compound	space group	functional	heat of formation [eV per atom]
BiYNa$_2$Te$_4$	No. 10	HSE06	-1.08
KCs$_2$OI	No. 123	r²SCAN+D4	-1.46
AlGaBaSe$_4$	No. 125	r2SCAN	-1.40
GaIn$_4$Sb$_5$	No. 44	LDA	-0.11
AuGeBi	No. 156	r2SCAN	0.13
Y$_3$Sb$_2$Te	No. 164	LDA	-1.34
Al$_4$InSb$_2$P$_3$	No. 8	r²SCAN+SOC	-0.45
Sc2SnSe4	C2/m	r2SCAN	-1.49